First-principles data

At the r²SCAN level, a Si dangling bond (backed by three O) with Al in place of the Si near the interface of SiO2 on Si0.75Ge0.25(110) strained to Si (4.3 Å into the amorphous SiO2 from interface 2) (remark: one site in one model; not checked against measurements) shows a passivation reaction energy (negative if exothermic) exchanging atoms with fcc Al and Si (Fermi level at mid-gap of Si0.75Ge0.25) of -1.70 eV. At the HSE level, a Si dangling bond (backed by three O) with Al in place of the Si near the interface of SiO2 on Si0.5Ge0.5(001) strained to Si (3.2 Å into the amorphous SiO2 from interface 2) (remark: one site in one model; a hybrid's energy for a metal is a doubtful reference; not checked against measurements) shows a passivation reaction energy (negative if exothermic) exchanging atoms with fcc Al and Si (Fermi level at mid-gap of Si0.5Ge0.5) of -2.12 eV.